Computed values

1. BeCd2ZnSe4 (space group #25): DFT (PBEsol) calculated smallest direct gap 1.084 eV
2. NbMo (space group Pm-3m): DFT (PBEsol) (remark: doubtful) mean Fermi velocity 8.557 10⁵ m/s
3. Sr6GaAs5 (space group #193): DFT (PBEsol) volume 33.2 Å³/atom
4. GaSe, 2D sheet, +0.5% uniaxial strain along a shortest lattice vector: DFT (PBEsol) electron affinity 3.82 eV
5. HfW2Si6 (space group #12): PET-OMat-S (machine-learned potential) energy of formation -0.32 eV/atom
6. SnCdSe2, 2D sheet, on the lattice of SnGeSe2: DFT (PBE) ionization energy 4.19 eV
7. Sc6MgCdC2 (space group Fm-3m), -1.5% biaxial strain in the (001) plane: DFT (PBEsol) calculated band gap 0.00 eV
8. ordered In0.5Ga0.5Se, 2D sheet, +0.75% biaxial strain in its plane: DFT (PBEsol) calculated band gap 1.53 eV